First-principles data

- reaction RhCl(PF3)2* + Si* → Rh(PF3)2* + SiCl* on the Rh(211) surface: r2SCAN+rVV10//rev-vdW-DF2 (remark: the same calculation in rev-vdW-DF2 missed its lab check; a bond is so stretched that an adsorbate may be little more than its pieces; a lower path, on which other bonds change too, may exist; the barrier may be far too high, as the path may not begin at the reactant's lowest pose; the slab's lower magnetic state isn't used) reaction barrier referenced to the separately adsorbed reactants 1.75 eV